Simulation summary

At the DFT (r2SCAN) level, tetragonal KMoPO5Cl (P4/nmm, No. 129) shows a volume of 17.0 A^3/atom.